Calculated properties

Within PET-OMAD-S+D3(BJ) (machine-learned potential), the point defect P_Te (6-fold site) in rhombohedral Sb₂Te₃ (space group R3̄m, No. 166) (1/21 substitution) is found to have a substitution energy of 0.77 eV.